According to r²SCAN+SOC, Nb-site Sn (SnNb) (site 3 of 7) in intermetallic Ti3Nb13 [Amm2, #38] (1 in 26) has a near-Fermi-level density of states (DOS, window half-width ≈ 0.4 eV) of 1.322 states/eV per atom.

According to HSE06, a neutral Sn vacancy (VSn) (next to 2 Mg and 10 Sn) in intermetallic MgSn5 [P-62m, #189] (36-atom cell) (remark: doubtful) has a near-Fermi-level density of states (DOS, window half-width ≈ 0.4 eV) of 0.444 states/eV per atom.

At the LDA level, MAX-phase Ti2GaC shows a near-Fermi-level density of states (DOS, window half-width ≈ 0.4 eV) of 0.398 states/eV per atom.

According to r²SCAN-L, a neutral Al-on-Ir antisite in IrCu2Al3 [P4/mmm] (24-atom cell) has a near-Fermi-level density of states (DOS, window half-width ≈ 0.4 eV) of 0.266 states/eV per atom.

At the r2SCAN level, F substituting for B in NiB [Cmcm] (1 in 12) shows a near-Fermi-level density of states (DOS, window half-width ≈ 0.4 eV) of 0.349 states/eV per atom.

According to r2SCAN, a neutral O vacancy (4-fold site) in Ba2EuNbO6 [I4/m] (30-atom cell) has a near-Fermi-level density of states (DOS, window half-width ≈ 0.4 eV) of 0.342 states/eV per atom, a spin polarisation in the vicinity of the Fermi level of 99.69 %, a total spin magnetic moment of the cell of 20 μB and a max. atomic spin moment ms of 6.554 μB.

At the rSCAN level, a neutral H interstitial defect (H_i) in intermetallic Ti3AuAl2 [P4/mmm, #123] (24-atom cell) shows a near-Fermi-level density of states (DOS, window half-width ≈ 0.4 eV) of 0.798 states/eV per atom.

At the r²SCAN+rVV10 level, intermetallic Mo3Ni [Pm-3n, #223] shows a near-Fermi-level density of states (DOS, window half-width ≈ 0.4 eV) of 1.041 states/eV per atom.

According to HSE06, IrCo2Al4 [Cmmm] has a near-Fermi-level density of states (DOS, window half-width ≈ 0.4 eV) of 0.299 states/eV per atom, a Hill shear modulus of 97.24 GPa, a Young's modulus (Voigt–Reuss–Hill average) of 247.1 GPa, a νH of 0.271, a longitudinal sound velocity vl (polycrystalline) of 6.446 km s⁻¹ and a S-wave velocity of the polycrystalline material of 3.615 km s⁻¹.

According to r2SCAN, Zr3Ti3CoSeS [P-6, #174] has a near-Fermi-level density of states (DOS, window half-width ≈ 0.4 eV) of 0.740 states/eV per atom, a Hill shear modulus of 81.08 GPa, a Young's modulus (Voigt–Reuss–Hill average) of 204.8 GPa, an excess enthalpy over a mechanical mixture of P-62m Zr3Ti3CoSe2 and P-62m Zr3Ti3CoS2 of 0.570 meV/atom, a νH of 0.263 and a longitudinal sound velocity vl (polycrystalline) of 6.242 km s⁻¹.

At the rVV10 level, Hf4SnSe8Te2 [P3m1] shows a near-Fermi-level density of states (DOS, window half-width ≈ 0.4 eV) of 0.170 states/eV per atom.

At the r2SCAN level, the tin bismuth selenide Sn5BiSe6 [C2/m, #12] shows a near-Fermi-level density of states (DOS, window half-width ≈ 0.4 eV) of 0.320 states/eV per atom.